{"formula": "CuIn2Se4 (311) surface", "sg": "Fd-3m, no. 227", "xc": "r²SCAN+rVV10", "surface energy [J/m2]": 0.44}
{"formula": "SrBi3O7", "sg": "Pnma, no. 62", "xc": "r²SCAN", "density [g/cm³]": 7.61, "energy above competing phases [meV/atom]": 138, "cohesive energy [eV/atom]": 3.99, "states at Fermi level [per eV per atom]": 0.26}
{"formula": "Li3Pd4Sn11", "sg": "Amm2, no. 38", "xc": "r²SCAN", "phonon-limited resistivity at 300 K along the best direction [μΩ cm]": 36.09}
{"formula": "Au2InTe3 (22-1) surface", "sg": "Cc, no. 9", "xc": "r²SCAN+rVV10", "surface energy [J/m2]": 0.38}